a-InGaZnO (In:Ga:Zn = 1:2:1), Ga atom (bonded to 5 O at 1.84 to 2.14 Å), quenched sample no. 7, free of defects
functional: DFT-r2SCAN
remark: such values missed their lab check; a learned potential made the glass
C_Q(⁷¹Ga): 14.8 MHz
quadrupolar asymmetry: 0.32

amorphous Ga-Zn-O with Ga:Zn = 2:1, Ga atom (bonded to 4 O; to 5 O without the defect; 2.38 Å from the defect) at an O vacancy (charge 0; the missing O was bonded to 2 Ga and 1 Zn; nearest metals Ga at 1.7 Å, Zn at 1.7 Å, Ga at 2.4 Å, Ga at 3.2 Å and Ga at 3.5 Å)
functional: HSE06 on r2SCAN geometries
remark: such values missed their lab check; a learned potential made the glass
C_Q(⁷¹Ga): -16.1 MHz

amorphous In-Ga-O with In:Ga = 1:5, Ga atom (bonded to 4 O; 3.81 Å from the defect) at interstitial H (charge +1; as a hydroxyl; nearest metals Ga at 2.5 Å, Ga at 2.6 Å, In at 2.8 Å, Ga at 2.8 Å and In at 2.9 Å)
functional: HSE06 on r2SCAN geometries
remark: such values missed their lab check; a learned potential made the glass; the sign means little, as η is near 1
C_Q(⁷¹Ga): -16.4 MHz

Ga2O3 with an amorphous structure, Ga atom (bonded to 4 O; to 5 O without the defect; 2.46 Å from the defect) at interstitial H (charge -1; as H on metal; nearest metals Ga at 1.5 Å, Ga at 2.5 Å, Ga at 2.8 Å, Ga at 3.0 Å and Ga at 3.2 Å)
functional: HSE06 on r2SCAN geometries
remark: such values missed their lab check; a learned potential made the glass; usually not the lowest form at this charge; includes a lasting rearrangement of the glass
C_Q(⁷¹Ga): 18.7 MHz